First-principles data

formula; symmetry; system; method; remark; result; experiment
anti-CdI2-type OTi₂; -; +1% uniaxial strain parallel to [11̄00]; HSE06; -; calculated energy band gap 0.0 eV; -
MnNb₂Ta; #71; -; HSE06; without LO-TO splitting; highest optical phonon frequency at Γ 282 1/cm; -
C₂TaZr; #59; -; LDA; doubtful: it includes the strain energy of another functional's geometry; heat of formation -0.8 eV per atom; -
Hg₄O₂STe; #8; -; r2SCAN; -; "crystallographic density Dx 9.191 g/cc; mean NN distance 2.312 Å; unit cell dimension a 13.56 Å; b-axis lattice constant 3.887 Å; c lattice constant 6.878 Å; average nearest-neighbor distance around S (CN = 4) 2.637 Å"; -
In₂Mg₂Se₆Zn; #1; -; GW (G0W0 from HSE06); -; calculated energy band gap 2.5 eV; -
Ta4WMo; P4/mmm; -; PET-MAD-S 1.6 (machine-learned potential); -; frequency of the lowest Γ-point optical mode (negative values denote imaginary frequencies) 69.23 1/cm; -
MgTe; P42/mnm; -; HSE06; -; "crystallographic density Dx 3.586 g/cc; mean NN distance 2.779 Å; unit cell dimension a 7.800 Å; c lattice constant 4.625 Å; mean distance between the tellurium site and the 4 closest atoms 2.797 Å"; MgTe (hexagonal, P63mc): density 3.86 g/cm³
ordered Ga₀.₅Al₀.₅BN₂; #38; (001)-plane biaxial strain: -2.25%; r2SCAN; -; "strain energy 14.14 meV per atom; direction-averaged in-plane stress σip (positive for tension) -12.22 GPa"; -
K₂Na₂S₄Th; #12; -; r2SCAN; -; calculated energy band gap 3.1 eV; -
MgCd3Te4; Pmm2; +2.4% shear strain between [001] and [010]; r2SCAN; -; "strain energy 1.223 meV per atom; shear stress τ 0.468 GPa"; -
Nb₂S₅; #12; -; r2SCAN; doubtful: it relaxed to a cell whose proportions differ from the given one's by over 8%; frequency of the lowest Γ-point optical mode (negative values denote imaginary frequencies) 42.26 1/cm; -
ordered Mg₀.₄Hg₀.₆Se₀.₆Te₀.₄; #160; -; PBEsol; -; mean atomic volume 30 Å3/atom; -